ordered Sr0.5Ca0.5S (space group R-3m); LDA (VWN); CBM effective mass 0.41 mₑ